Calculated properties

monoclinic Ca5CuO6 (space group C2/m), (111) surface, top layer Ca2O2, then CaCuO2, from the bulk band edges by HSE06 => ionization potential 4.48 eV
hexagonal V3AsTe3 (space group P63/m), (11-20) surface, top layer half a plane of As, then V by r²SCAN => work function 4.80 eV
orthorhombic Cu2HgSiSe4 (space group Pmn21) by r²SCAN => energy above hull 0.0 meV/atom, cohesive energy 3.23 eV/atom, density 6.19 g/cm³, formation energy with spin-orbit coupling -0.354 eV/atom [experiment: density = 6.248 g/cm³ (wurtz-stannite, 300 K, X-ray)]
monoclinic Rb4P2S6·6H2O (space group P21/c), (100) surface, top layer half a plane of H, then H, O, H, O, H, half a plane of H and Rb by r²SCAN => outer atoms move out from slab middle (H) -0.24 Å
orthorhombic Ba2Sn (space group Pnma), Gd_Ba, Wyckoff site 4c, atomic coordinates 0.15, 0.25, 0.58 by r2SCAN with HSE06 band edges (remark: further charges may be stable; 4f levels left out) => transition level above valence band (+1/0) 0.36 eV, transition level below conduction band (+1/0) 0.01 eV
triclinic Ag2AsPSe4 (space group P1), (1-10) surface, top layer Se, then As, Se and Ag, from the bulk band edges by r2SCAN+rVV10 => ionization potential 5.64 eV
trigonal MgZn7O8 (space group P3m1), (11-20) surface, top layer MgZn3O4, then Zn4O4, from the bulk band edges by r²SCAN => electron affinity 4.37 eV
orthorhombic Ta2Ni3S8 (space group Pbam), V_Ta, in the growth regime where the defect forms most readily by r2SCAN with HSE06 band edges (remark: further charges may be stable) => formation energy with Fermi level at valence band top (charge +1) 2.79 eV, formation energy with Fermi level at valence band top (charge 0) 3.11 eV, formation energy with Fermi level at valence band top (charge -1) 3.94 eV, formation energy with Fermi level at valence band top (charge -2) 5.08 eV, formation energy with Fermi level at valence band top (charge -3) 6.54 eV
triclinic DyPSe3S (space group P-1), F_S by DD-RSH-CAM (remark: 4f levels left out) => transition level above valence band (+1/0) 1.03 eV, transition level below conduction band (+1/0) 1.52 eV, transition level above valence band (0/-1) 1.42 eV, transition level below conduction band (0/-1) 1.13 eV
orthorhombic LiSiB6 (space group Cmce), (110) surface, top layer B, then B and LiSiB4 by r²SCAN => surface energy 2.49 J/m2
orthorhombic SrAgAsO4 (space group Cmcm), Si_As by r2SCAN with HSE06 band edges (remark: further charges may be stable) => emission width at 300 K (electron capture at charge 0) 0.64 eV
cubic Zr4BN3 (space group Pm-3m), dilute limit of Co doping by r²SCAN (remark: it replaces B; with a chemical potential of -1.42 eV for the replaced atom) => heat of solution from its element 1.59 eV
monoclinic Zr3C2O (space group C2/m), (10-1) surface, top layer Zr3C2O, then Zr3C2O by r²SCAN => surface energy 1.69 J/m2
tetragonal Hf2ZrPt4Sb4 (space group I-42m), H_i by HSE06 => transition level above valence band (+1/-1) 0.99 eV, transition level below conduction band (+1/-1) 0.47 eV
HfVF6 (space group C2/m), (100) surface, ending in half a plane of F over 2 F and HfV by r2SCAN+U => surface energy 0.47 J/m2
RbDyO2 (space group R-3m), interstitial O by r2SCAN with HSE06 band edges (remark: further charges may be stable) => zero phonon line (hole capture at charge -2) 3.15 eV, relaxation energy (hole capture at charge -2) 1.34 eV, mean phonon energy (hole capture at charge -2) 36 meV, lower bound on the Huang Rhys factor (hole capture at charge -2) 37.8, classical barrier to nonradiative capture (hole capture at charge -2) 0.61 eV, emission peak if radiative (hole capture at charge -2) 1.80 eV
monoclinic Rb3Ac2BiS6 (space group C2/m), Rb_Ac, in the growth regime where the defect forms most readily by r2SCAN+rVV10 with HSE06 band edges (remark: further charges may be stable) => formation energy with Fermi level in mid gap -0.18 eV
HfS2 (space group R-3m), interstitial Hf, in the growth that favours it most by r2SCAN+rVV10 with HSE06 band edges (remark: further charges may be stable) => formation energy with Fermi level at valence band top (charge +4) -7.36 eV
orthorhombic RhSbS3 (space group Pnma), N_S, growth environment most conducive to this defect, lattice site 4c (0.3, 0.25, 0.21) by r2SCAN with HSE06 band edges => formation energy with Fermi level at valence band top (charge +1) 3.47 eV, formation energy with Fermi level at valence band top (charge 0) 2.88 eV, formation energy with Fermi level at valence band top (charge -1) 3.19 eV
rhombohedral CdAl4Sb4S (space group R3m), Si_Al, Wyckoff position 3a (0, 0, 0.6) by DD-RSH-CAM => transition level above valence band (+1/0) 1.43 eV, transition level below conduction band (+1/0) 0.02 eV
wurtzite GaN (space group P63mc), Ga migration by the vacancy mechanism, charge: 3, path: the easiest by r2SCAN on a learned potential's paths => migration barrier 1.99 eV
monoclinic BaCa5Te6 (space group C2/m), N_Te, Wyckoff 8j, (x, y, z) = (0.24, 0.33, 0.74), defect E_f minimized over growth conditions by r2SCAN+rVV10 with HSE06 band edges (remark: further charges may be stable) => formation energy with Fermi level at valence band top (charge +2) 2.12 eV, formation energy with Fermi level at valence band top (charge +1) 2.36 eV, formation energy with Fermi level at valence band top (charge -1) 3.28 eV
rhombohedral Ag2ReCl6 (space group R-3) by r2SCAN+rVV10 => exfoliation energy without relaxing the layer 29.2 meV/Å², layer spacing in the crystal 5.54 Å, shortest contact between layers 3.19 Å
m-GaTe, O_Te, 4i position, fractional coordinates 0.34, 0, 0.32 by r2SCAN+rVV10 with HSE06 band edges => transition level above valence band (0/-2) 1.47 eV, transition level below conduction band (0/-2) 0.22 eV